First-principles data

DFT-HSE06 predicts that P on the Te site (P(Te)) (site 2 of 4) in monoclinic Sb6S2Te7 [C2/m] (sublattice concentration 1/21) (remark: doubtful: the cells may differ in a second way, such as a distortion that only some of them made, so their differences needn't come from the stated change) has a theoretical widest band gap in the vicinity of the Fermi level of 0.443 eV. DD-r2SCANH gives Si on the C site (Si(C)) (site 1 of 2) in orthorhombic LaNaC2O6 [Pmc2_1] (sublattice concentration 1/8) a theoretical widest band gap in the vicinity of the Fermi level of 8.546 eV and a theoretical electronic gap between occupied and empty levels of 8.546 eV. As measured, undoped MoSe2 (2H, P63/mmc) has a band gap of 1.1 eV (bulk, indirect). B1WC gives Pt on the Mo site (Pt(Mo)) in 2H-MoSe2 [P6_3/mmc] (sublattice concentration 1/8) a theoretical widest band gap in the vicinity of the Fermi level of 0.847 eV and a theoretical electronic gap between occupied and empty levels of 0.847 eV. DFT (LDA) predicts that triclinic Sn4Sc4Mg4PN11 [P1] (far configuration) has a theoretical widest band gap in the vicinity of the Fermi level of 1.696 eV and a theoretical electronic gap between occupied and empty levels of 1.696 eV. vdW-DF2 gives Li on the Zn site (Li(Zn)) (site 3 of 4) in rhombohedral Zn4BeTe5 [R3m] (sublattice concentration 1/16) a theoretical widest band gap in the vicinity of the Fermi level of 1.308 eV and a theoretical electronic gap between occupied and empty levels of 0.000 eV. DFT-PBEsol gives P substituting for O (site 1 of 3) in WAlO4 [C2/m] (4.17% P) a theoretical widest band gap in the vicinity of the Fermi level of 0.380 eV and a theoretical electronic gap between occupied and empty levels of 0.126 eV. HSE06+D3(BJ) predicts that Sb on the S site (Sb(S)) (next to 1 Pt and 2 Zr) in monoclinic Pt2ZrS2Se4 [Cm] (dopant: Sb, 8.33%) (remark: doubtful: a hybrid seldom loses a moment, so this one has probably kept a false state from its start) has a theoretical widest band gap in the vicinity of the Fermi level of 0.467 eV, a theoretical electronic gap between occupied and empty levels of 0.000 eV, a net spin magnetic moment per cell of 0.000 μB and a highest spin moment of any atom of 0.000 μB. Experimentally, SiSe2 (phase not stated) has a band gap of 2.4 eV. HSE06+D3(BJ) gives monoclinic SiSe2 [P2_1/c] a theoretical widest band gap in the vicinity of the Fermi level of 3.188 eV and a theoretical electronic gap between occupied and empty levels of 3.188 eV. DFT-HSE06 predicts that Be on the Pb site (Be(Pb)) in tetragonal PbSe2 [I4/mcm] (sublattice concentration 1/8) has a theoretical widest band gap in the vicinity of the Fermi level of 0.491 eV and a theoretical electronic gap between occupied and empty levels of 0.491 eV. MVS gives Ca on the Na site (Ca(Na)) in tetragonal Ba2LiNaH6 [P4/mmm] (sublattice concentration 1/4) a theoretical widest band gap in the vicinity of the Fermi level of 2.864 eV and a theoretical electronic gap between occupied and empty levels of 0.000 eV. DFT-PBEsol predicts that Rh on the Zr site (Rh(Zr)) in scheelite ZrGeO4 (sublattice concentration 1/8) has a theoretical widest band gap in the vicinity of the Fermi level of 1.583 eV and a theoretical electronic gap between occupied and empty levels of 0.000 eV. DFT-HSE06 predicts that a neutral Ga-on-P antisite (Ga(P)) (site 6 of 8) in monoclinic AlGa3In4P8 [Pm] (32-atom simulation cell) has a theoretical widest band gap in the vicinity of the Fermi level of 0.684 eV and a theoretical electronic gap between occupied and empty levels of 0.000 eV.